- hexagonal perovskite BaNiO3, Fe_Ni center, substitution level 1/6: PBEsol substitution energy -1.50 eV
- TiIrCo2 (P4/mmm), Hf substituting for Ti, 1 in 8: LDA (remark: doubtful: it includes the strain energy of another functional's geometry) substitution energy 0.11 eV
- K4ZnBi2 (No. 20), Sb_Bi center, substitution level 1/8: r2SCAN substitution energy -0.27 eV
- LaPd4Zn8 (No. 12), Ga_Zn center (14-fold site), substitution level 1/16: SevenNet-l3i5 (machine-learned potential) substitution energy -0.18 eV
- B11 TiAg (No. 129), Zr_Ti center, substitution level 1/16: HSE06 substitution energy 0.15 eV
- ScV2B6 (P6/mmm), Nb substituting for V, 1 in 12: OFR2 (remark: doubtful: it includes the strain energy of another functional's geometry) substitution energy -0.19 eV
- L21 NbRu2Al, Mo_Ru center, substitution level 1/16: SevenNet-l3i5 (machine-learned potential) substitution energy 1.30 eV
- Ti6Ge2Si (No. 157), Sb_Si center, substitution level 1/6: PBEsol substitution energy 1.40 eV